DFT results

amorphous oxide of In and Ga in the atomic ratio 3:1, In atom (bonded to 6 O at 2.08 to 2.52 Å), defect-free, melt-quenched sample 7 / HSE06 on r²SCAN geometries (remark: such values missed their lab check, which had only other elements; a learned potential made the glass) / quadrupole coupling C_Q of ¹¹⁵In -151 MHz